Computed values

Q: What does transition-state theory on optB88-vdW//r2SCAN+rVV10 (no better than guessing on published processes) give for the initial uptake of tricarbonyl(trimethylenemethane)ruthenium after the inhibitor aniline (100 Pa; a full layer wherever it stays) on bare C54-TiSi2(001) versus amorphous SiO2 with 4.1 OH per nm² (precursor at 10 Pa) (remark: r2SCAN+rVV10 missed its lab check on sticking probabilities; first steps on ideal surfaces, not a film's selectivity; one patch of a glass that a learned potential made; the limits are for a further step that takes 1 s or no time; the reference surface relaxed to a lower form; the slab has a lower form; this approach missed its lab check on selectivity; uptake on TiSi2(001) is rough)?
A: The lower-bound log₁₀ uptake-rate ratio, TiSi₂(001)/SiO₂, at 250 °C is -35.2, the lower-bound log₁₀ uptake-rate ratio, TiSi₂(001)/SiO₂, at 350 °C is -29.6, the upper limit of the common logarithm of the ratio of the uptake rate on the (001) surface of TiSi₂ to that on SiO₂ at 250 °C is -33.0 and the upper limit of the common logarithm of the ratio of the uptake rate on the (001) surface of TiSi₂ to that on SiO₂ at 350 °C is -25.7.